Calculations on orthorhombic Cs3Li2AlAs2Te (space group No. 67) with r2SCAN+rVV10 yield a K0 of 21 GPa.
Calculations on tetragonal NbMo2O6(110) (space group No. 136) with r2SCAN meta-GGA (remark: on (110), with the saddle 1.22 eV below the gas) yield an energy barrier for dissociating gaseous H2O on the surface (r²SCAN) of 0.00 eV.
Calculations on rhombohedral SmGaO3 (space group No. 167) with HSE06 hybrid DFT (remark: 4f levels left out) yield a computed min. direct gap of 5.87 eV and a computed electronic band gap Eg with SOC included of 5.83 eV.
Calculations on hexagonal CsBaPd6Si2 (space group No. 191) with r2SCAN meta-GGA yield a K0 of 14 GPa.
With r2SCAN+rVV10, we obtain for Ca4Be3(SeO4)F12 (space group P-4) a modulus of rigidity (G) of 47 GPa and a Young's modulus (Y) of 122 GPa.
With r2SCAN meta-GGA, we obtain for orthorhombic ZnSi2N2 (space group No. 61) a volume per atom of 15.6 Å3/atom.
With r2SCAN+rVV10, we obtain for monoclinic NaLi2Sr2GaAs2Te2 (space group No. 14) a formation enthalpy of -1.18 eV/atom.
Calculations on Hf8Ti20Nb4CuC20S16 (space group P3m1) with r2SCAN meta-GGA yield a volume per atom of 13.5 Å3/atom.